Calculated properties

crystal	symmetry	case	functional	result
P₂Te	P2₁/m, no. 11	-	rev-vdW-DF2	E_f 0.11 eV/atom
A15 V3Ir	Pm-3n	+3% uniaxial strain along [001], other dimensions held	SevenNet-0 (machine-learned potential)	min. optical phonon freq. at Γ (imag. as negative) 92.16 cm-1
ordered Ge₀.₈Sn₀.₂	C2/m, no. 12	-	PET-OMat-S (machine-learned potential)	mean phonon thermal conductivity κ_ph at a temperature of 300 K 18.10 W/(m K); orientation-averaged phonon thermal conductivity at 300 K for isotopically pure material 19.32 W/(m K)
NaCaLaCl6	P3	-	PBEsol	min. optical phonon freq. at Γ (imag. as negative) 59.61 cm-1; average high-frequency dielectric constant 3.634; directionally averaged long-wavelength refractive index 1.906; signed birefringence (n_ε − n_ω) 0.042